| Compound | Space group | System | Functional | Gd Mössbauer isomer shift with respect to a source in SmPd3 [mm/s] | Nuclear quadrupole coupling constant of gadolinium [mm/s] | V_zz(Gd) [×10²¹ V/m²] | η of the EFG at Gd |
|---|---|---|---|---|---|---|---|
| GdSb2O4I | P4/mmm | 155Gd Mössbauer spectrum | r²SCAN | 0.53 | -4.03 | -9.15 | 0.00 |